Computed values

* bare cubic TaN(100), distorted, surface Ta atom (bonded to 5 N, and to S of the adsorbate; 0.7 Å below the adsorbate-free surface's top heavy atom) beside intact adsorbed H2S, coverage 0.65 per nm²: r2SCAN+rVV10 (remark: the thin slab distorts; the surface is metastable, as it has a lower form; at best metastable, as a reacted form is lower) smallest bond length d(Ta–N) 2.20 Å, distance from Ta to its farthest bonded N neighbor 2.27 Å, distance from surface Ta to the bonded S atom of the adsorbate 2.63 Å